DFT results

Compound & System & Theory & Remark & Result \\
\hline
reaction RuCl2(CO)3* → RuCl2(CO)2* + CO* on Ru/Si-terminated CsCl-type RuSi(110) & - & harmonic transition-state theory on r2SCAN+rVV10//rev-vdW-DF2 & the same calculation in rev-vdW-DF2 missed its lab check on barriers & log10 of the forward rate constant in s⁻¹ (200 °C) 7.4; log10 of the forward rate constant in s⁻¹ (300 °C) 8.4; log10 of the forward rate constant in s⁻¹ (400 °C) 9.0; log10 of the backward rate constant in s⁻¹ (300 °C, per site at unit coverages) 1.0; log10 of the reaction probability per collision from the gas (300 °C) 0.0 \\
reaction Ru(dmbd)(CO)3* → Ru(dmbd)(CO)2* + CO* on Ru(10-11) & dmbd: 2,3-dimethylbutadiene & harmonic transition-state theory on RPBE//rev-vdW-DF2 & it probably has a faster way to split & log10 of the forward rate constant in s⁻¹ (200 °C) 13.0; log10 of the forward rate constant in s⁻¹ (300 °C) 13.1; log10 of the forward rate constant in s⁻¹ (400 °C) 13.1; log10 of the backward rate constant in s⁻¹ (300 °C, per site at unit coverages) 5.2; log10 of the reaction probability per collision from the gas (300 °C) 0.0 \\
CH3C(CH2)N(a) → CH3C(CH)N(a) + H(a) on the Al-terminated (110) face of Al3Ta & - & harmonic transition-state theory on optB88-vdW//rev-vdW-DF2 & the same calculation in rev-vdW-DF2 missed its lab check on barriers & log10 of the forward rate constant in s⁻¹ (200 °C) -0.3; log10 of the forward rate constant in s⁻¹ (300 °C) 2.0; log10 of the forward rate constant in s⁻¹ (400 °C) 3.6; log10 of the backward rate constant in s⁻¹ (300 °C, per site at unit coverages) 4.2 \\
the reaction CNH* → NH* + C* on Si-terminated tetragonal MoSi2(112) & - & harmonic transition-state theory on RPBE//rev-vdW-DF2 & the barrier may be too low, as DFT didn't follow the whole path & log10 of the forward rate constant in s⁻¹ (200 °C) 3.3; log10 of the forward rate constant in s⁻¹ (300 °C) 5.1; log10 of the forward rate constant in s⁻¹ (400 °C) 6.4 \\
cyclo[CCHCHCH(O)CHCH]_ads → cyclo[CCCHCH(O)CHCH]_ads + H_ads at the molybdenum (110) surface & - & harmonic transition-state theory on optB88-vdW//rev-vdW-DF2 & the same calculation in rev-vdW-DF2 missed its lab check on barriers & log10 of the forward rate constant in s⁻¹ (200 °C) 9.5; log10 of the forward rate constant in s⁻¹ (300 °C) 10.1; log10 of the forward rate constant in s⁻¹ (400 °C) 10.6; log10 of the backward rate constant in s⁻¹ (300 °C, per site at unit coverages) 4.6 \\
the reaction CH3CHO* → CH2CHO* + H* on Cu(111) & - & harmonic transition-state theory on rev-vdW-DF2 & this method missed its lab check on barriers & log10 of the forward rate constant in s⁻¹ (200 °C) 2.9; log10 of the forward rate constant in s⁻¹ (300 °C) 4.4; log10 of the forward rate constant in s⁻¹ (400 °C) 5.4; log10 of the backward rate constant in s⁻¹ (300 °C, per site at unit coverages) 6.7; log10 of the reaction probability per collision from the gas (300 °C) -8.6 \\
the reaction BN* → B* + N* on Al/Ni-terminated NiAl(110) & - & harmonic transition-state theory on optB88-vdW//rev-vdW-DF2 & the same calculation in rev-vdW-DF2 missed its lab check on barriers & log10 of the forward rate constant in s⁻¹ (200 °C) -5.5; log10 of the forward rate constant in s⁻¹ (300 °C) -2.2; log10 of the forward rate constant in s⁻¹ (400 °C) 0.1; log10 of the backward rate constant in s⁻¹ (300 °C, per site at unit coverages) 3.8 \\
reaction Ti(CH3CH(CH3)O)3(NH)* → Ti(CH3CH(CH3)OH)(CH3CH(CH3)O)2N* on N/Ti-terminated TiN(100) & - & harmonic transition-state theory on RPBE//rev-vdW-DF2 & no saddle, and the path may rise further & log10 of the forward rate constant in s⁻¹ (200 °C) -2.8; log10 of the forward rate constant in s⁻¹ (300 °C) -0.2; log10 of the forward rate constant in s⁻¹ (400 °C) 1.6; log10 of the backward rate constant in s⁻¹ (300 °C) 10.7 \\
SiF3N(CH3)2(a) → SiF2N(CH3)2(a) + F(a) on the Si-terminated (111) face of CoSi2 & - & harmonic transition-state theory on r2SCAN+rVV10//rev-vdW-DF2 & the same calculation in rev-vdW-DF2 missed its lab check on barriers; the saddle is mainly another motion than the bond's breaking & log10 of the forward rate constant in s⁻¹ (200 °C) 6.7; log10 of the forward rate constant in s⁻¹ (300 °C) 7.5; log10 of the forward rate constant in s⁻¹ (400 °C) 8.0; log10 of the backward rate constant in s⁻¹ (300 °C, per site at unit coverages) 0.7; log10 of the reaction probability per collision from the gas (300 °C) -4.9 \\
surface reaction Me-amd(ads) + CH3CH2OH(ads) → HMe-amd(ads) + CH3CH2O(ads) on Ir(111) & HMe-amd: N,N'-dimethylacetamidine, Me-amd: N,N'-dimethylacetamidinate & harmonic transition-state theory on r2SCAN+rVV10//rev-vdW-DF2 & the same calculation in rev-vdW-DF2 missed its lab check on barriers & log10 of the forward rate constant in s⁻¹ (200 °C, per site at unit coverages) 8.9; log10 of the forward rate constant in s⁻¹ (300 °C, per site at unit coverages) 9.4; log10 of the forward rate constant in s⁻¹ (400 °C, per site at unit coverages) 9.6; log10 of the backward rate constant in s⁻¹ (300 °C, per site at unit coverages) 13.0 \\
Al(C2H5)3F* → Al(C2H5)2F* + C2H5* on the Al-terminated γ-TiAl (110) surface & - & harmonic transition-state theory on r2SCAN+rVV10//rev-vdW-DF2 & the same calculation in rev-vdW-DF2 missed its lab check on barriers; the slab's lower magnetic state isn't used & log10 of the forward rate constant in s⁻¹ (200 °C) 4.4; log10 of the forward rate constant in s⁻¹ (300 °C) 5.7; log10 of the forward rate constant in s⁻¹ (400 °C) 6.6; log10 of the backward rate constant in s⁻¹ (300 °C, per site at unit coverages) 2.7 \\
CH2N(a) → CH2(a) + N(a) on Al3Sc(111)-Al/Sc & - & harmonic transition-state theory on RPBE//rev-vdW-DF2 & - & log10 of the forward rate constant in s⁻¹ (200 °C) 0.4; log10 of the forward rate constant in s⁻¹ (300 °C) 2.6; log10 of the forward rate constant in s⁻¹ (400 °C) 4.1; log10 of the backward rate constant in s⁻¹ (300 °C, per site at unit coverages) -2.6 \\
SiBr3Cl(a) → SiBr3(a) + Cl(a) on the Si-terminated (10-12) face of NbSi2 & - & harmonic transition-state theory on RPBE//rev-vdW-DF2 & the path may rise further; only an estimate, as no saddle converged; the reactant is unbound in this method, so this means little & log10 of the forward rate constant in s⁻¹ (200 °C) 5.7; log10 of the forward rate constant in s⁻¹ (300 °C) 6.8; log10 of the forward rate constant in s⁻¹ (400 °C) 7.6 \\
loss of one H from SiH2OC(CH3)(CHC(CH3)(O))* to form SiHOC(CH3)(CHC(CH3)(O))* and H* on mixed Co/Si-terminated CoSi(100) & - & harmonic transition-state theory on optB88-vdW//rev-vdW-DF2 & the same calculation in rev-vdW-DF2 missed its lab check on barriers & log10 of the forward rate constant in s⁻¹ (200 °C) 9.1; log10 of the forward rate constant in s⁻¹ (300 °C) 10.0; log10 of the forward rate constant in s⁻¹ (400 °C) 10.6 \\
the reaction MoO(NH2)(OH)* → MoO2(NH2)* + H* on Mo/N-terminated β-Mo2N(001) & - & harmonic transition-state theory on RPBE//rev-vdW-DF2 & - & log10 of the forward rate constant in s⁻¹ (200 °C) 4.7; log10 of the forward rate constant in s⁻¹ (300 °C) 6.1; log10 of the forward rate constant in s⁻¹ (400 °C) 7.2; log10 of the backward rate constant in s⁻¹ (300 °C, per site at unit coverages) -0.9 \\
decomposition of the TiF adsorbate to Ti and F adatoms on aluminum-terminated Al3Ti(110) & - & harmonic transition-state theory on RPBE//rev-vdW-DF2 & - & log10 of the forward rate constant in s⁻¹ (200 °C) -0.7; log10 of the forward rate constant in s⁻¹ (300 °C) 1.6; log10 of the forward rate constant in s⁻¹ (400 °C) 3.2; log10 of the backward rate constant in s⁻¹ (300 °C, per site at unit coverages) 11.3 \\
reaction BC* → B* + C* on Si-terminated tetragonal WSi2(112) & - & harmonic transition-state theory on r2SCAN+rVV10//rev-vdW-DF2 & the same calculation in rev-vdW-DF2 missed its lab check on barriers; the surface itself rearranges & log10 of the forward rate constant in s⁻¹ (200 °C) -8.3; log10 of the forward rate constant in s⁻¹ (300 °C) -4.5; log10 of the forward rate constant in s⁻¹ (400 °C) -1.9 \\
reaction Ir(acac)(CO)2* → Ir(CO)2* + acac* on Al/Ir-terminated IrAl(110) & acac: acetylacetonate & harmonic transition-state theory on RPBE//rev-vdW-DF2 & DFT didn't follow the whole path & log10 of the forward rate constant in s⁻¹ (200 °C) -4.0; log10 of the forward rate constant in s⁻¹ (300 °C) -1.3; log10 of the forward rate constant in s⁻¹ (400 °C) 0.6; log10 of the backward rate constant in s⁻¹ (300 °C, per site at unit coverages) -2.5; log10 of the reaction probability per collision from the gas (300 °C) -12.5 \\
CH3NC(CH3)NCH2(a) → CH3NC(CH3)NCH(a) + H(a) on the Al-terminated (100) face of RuAl & - & harmonic transition-state theory on RPBE//rev-vdW-DF2 & - & log10 of the forward rate constant in s⁻¹ (200 °C) -1.1; log10 of the forward rate constant in s⁻¹ (300 °C) 1.5; log10 of the forward rate constant in s⁻¹ (400 °C) 3.3; log10 of the backward rate constant in s⁻¹ (300 °C, per site at unit coverages) 9.8; log10 of the reaction probability per collision from the gas (300 °C) 0.0 \\
*CH2C → *CH2 + *C on RhSi(011) (MnP type, Si-terminated, cell axes b < a < c) & - & harmonic transition-state theory on rev-vdW-DF2 & this method missed its lab check on barriers & log10 of the forward rate constant in s⁻¹ (200 °C) -8.3; log10 of the forward rate constant in s⁻¹ (300 °C) -4.5; log10 of the forward rate constant in s⁻¹ (400 °C) -1.8; log10 of the backward rate constant in s⁻¹ (300 °C, per site at unit coverages) 3.9 \\
decomposition of adsorbed CH3NH2 to adsorbed CH3 and adsorbed NH2 on the Rh(111) surface & - & harmonic transition-state theory on rev-vdW-DF2 & this method missed its lab check on barriers & log10 of the forward rate constant in s⁻¹ (200 °C) -7.4; log10 of the forward rate constant in s⁻¹ (300 °C) -3.8; log10 of the forward rate constant in s⁻¹ (400 °C) -1.2; log10 of the backward rate constant in s⁻¹ (300 °C, per site at unit coverages) -3.5; log10 of the reaction probability per collision from the gas (300 °C) -9.2 \\
the reaction Ni(cyclo[C(CHCH3)CHCHCHCH])* → Ni* + cyclo[C(CHCH3)CHCHCHCH]* on Ni/Si-terminated NiSi(111) & - & harmonic transition-state theory on rev-vdW-DF2 & this method missed its lab check on barriers; the saddle has no imaginary mode on a rigid slab; the surface itself rearranges; the saddle is mainly another motion than the bond's breaking & log10 of the forward rate constant in s⁻¹ (200 °C) 1.8; log10 of the forward rate constant in s⁻¹ (300 °C) 3.7; log10 of the forward rate constant in s⁻¹ (400 °C) 5.0; log10 of the backward rate constant in s⁻¹ (300 °C, per site at unit coverages) 7.5 \\
the reaction Ta(CH3)2* → Ta(CH3)* + CH3* on N-terminated ε-TaN(10-11) & - & harmonic transition-state theory on rev-vdW-DF2 & this method missed its lab check on barriers & log10 of the forward rate constant in s⁻¹ (200 °C) 6.4; log10 of the forward rate constant in s⁻¹ (300 °C) 7.6; log10 of the forward rate constant in s⁻¹ (400 °C) 8.5; log10 of the backward rate constant in s⁻¹ (300 °C, per site at unit coverages) 7.5 \\
reaction Cu(acac)2* → Cu(acac)* + acac* on Al-terminated θ-CuAl2(001) precovered with 1.1 acac per nm² & 1.83 nm² cell, acac: acetylacetonate & harmonic transition-state theory on optB88-vdW//rev-vdW-DF2 & the same calculation in rev-vdW-DF2 missed its lab check on clean surfaces' barriers; it may split as it lands; the barrier may be far too high, as the path may not begin at the reactant's lowest pose; the surface itself rearranges; may be too fast, as any rise to the separated fragments isn't counted & log10 of the forward rate constant in s⁻¹ (200 °C) -0.6; log10 of the forward rate constant in s⁻¹ (300 °C) 1.8; log10 of the forward rate constant in s⁻¹ (400 °C) 3.4 \\
the reaction CH3NH* → CH2NH* + H* on Si-terminated TiSi(210) (axes b < c < a) & - & harmonic transition-state theory on optB88-vdW//rev-vdW-DF2 & the same calculation in rev-vdW-DF2 missed its lab check on barriers & log10 of the forward rate constant in s⁻¹ (200 °C) 3.6; log10 of the forward rate constant in s⁻¹ (300 °C) 5.2; log10 of the forward rate constant in s⁻¹ (400 °C) 6.3; log10 of the backward rate constant in s⁻¹ (300 °C, per site at unit coverages) 8.5 \\
HCOOH(a) → HCOO(a) + H(a) on the Co(0001) facet & - & harmonic transition-state theory on r2SCAN+rVV10//rev-vdW-DF2 & the same calculation in rev-vdW-DF2 missed its lab check on barriers & log10 of the forward rate constant in s⁻¹ (200 °C) 10.6; log10 of the forward rate constant in s⁻¹ (300 °C) 11.1; log10 of the forward rate constant in s⁻¹ (400 °C) 11.4; log10 of the backward rate constant in s⁻¹ (300 °C, per site at unit coverages) 2.8; log10 of the reaction probability per collision from the gas (300 °C) 0.0 \\
CH3CHC* ⟶ CH2CHC* + H* at the Si-terminated (011) facet of PtSi (lattice constants b < a < c) & - & harmonic transition-state theory on optB88-vdW//rev-vdW-DF2 & the same calculation in rev-vdW-DF2 missed its lab check on barriers; the surface itself rearranges & log10 of the forward rate constant in s⁻¹ (200 °C) 3.1; log10 of the forward rate constant in s⁻¹ (300 °C) 4.7; log10 of the forward rate constant in s⁻¹ (400 °C) 5.8 \\
bond scission in adsorbed SiF3I yielding SiF3* + I* on the Si/Ti-terminated (131) plane of the C54 polymorph of TiSi2 (Miller indices for a < b < c) & - & harmonic transition-state theory on r2SCAN+rVV10//rev-vdW-DF2 & the same calculation in rev-vdW-DF2 missed its lab check on barriers & log10 of the forward rate constant in s⁻¹ (200 °C) 10.6; log10 of the forward rate constant in s⁻¹ (300 °C) 11.0; log10 of the forward rate constant in s⁻¹ (400 °C) 11.3; log10 of the backward rate constant in s⁻¹ (300 °C, per site at unit coverages) -6.1; log10 of the reaction probability per collision from the gas (300 °C) 0.0 \\